{"formula": "bare (010) facet of the β polymorph of Ga2O3", "case": "ordered monolayer of the amine C6H7N (R-NH2 → RNH2*, R = phenyl), molecules packed at 2.91 per nm², 2 to a cell", "xc": "rev-vdW-DF2", "remark": "this kind of calculation missed its lab check", "coating thickness t (highest atom of the surface before coating to highest atom of the monolayer, H ignored) [angstrom]": 5.1}
{"formula": "gaseous TeCl(NiPr2)", "case": "name: chloro(diisopropylamido)tellurium", "xc": "G0W0@ωB97X-D3(BJ)//ωB97X-D3(BJ)", "remark": "not checked against measurements", "BE of occupied level 8 (levels counted from the highest, degeneracies grouped) [eV]": 12.3, "BE of occupied level 9 (levels counted from the highest, degeneracies grouped) [eV]": 13.0, "BE of occupied level 10 (levels counted from the highest, degeneracies grouped) [eV]": 13.7, "BE of occupied level 11 (levels counted from the highest, degeneracies grouped) [eV]": 14.3, "BE of occupied level 12 (levels counted from the highest, degeneracies grouped) [eV]": 14.7, "BE of occupied level 13 (levels counted from the highest, degeneracies grouped) [eV]": 15.1}
{"formula": "periodic bulk crystal of CuCl", "sg": "F-43m", "case": "etch reaction CuCl(s) + CH3CN(g) → CuCl(CH3CN)(g)", "xc": "ωB97M-V//r2SCAN+rVV10", "remark": "only r2SCAN+rVV10 has a lab check's verdict", "overall reaction energy per removed atom [eV]": 0.67}
{"formula": "dried a-SiO2 with strained, exposed Si atoms and 1.4 free OH groups per nm²", "case": "N atom (bonded to 2 C and Zr; one of 3 alike) of intact adsorbed Zr(NEtMe)4, adsorption density 0.69 nm⁻²", "xc": "r2SCAN ΔSCF on r2SCAN+rVV10 geometries", "remark": "not checked against measurements; one small patch, and a learned potential made the glass; the surface is metastable, as it has a lower form; at best metastable, as a reacted form is lower", "N 1s core-level shift (CLS) referenced to N bonded to 2 C and Zr in a free Zr(NMeEt)4 molecule [eV]": 0.57, "initial-state part of the N 1s shift (relative to N bonded to 2 C and Zr in gaseous Zr(NEtMe)4) [eV]": 1.20, "final-state (screening) part of the N 1s shift (relative to N bonded to 2 C and Zr in gaseous Zr(NEtMe)4) [eV]": -0.63}